GGA-PBEsol run on B8 MgTe, (10-12) facet finished: surface energy = 0.45 J/m²
r2SCAN meta-GGA run on Ba3Gd4O9 (space group R32), (02-27) facet finished: surface energy = 0.85 J/m²
r2SCAN+rVV10 run on BiMgZnAlTe2 (space group P3m1), (01-14) surface finished: surface energy = 0.48 J/m²
r2SCAN+rVV10 run on ordered Sn0.5Ge0.5Te (space group R3m), (11-20) facet finished: surface energy = 0.42 J/m²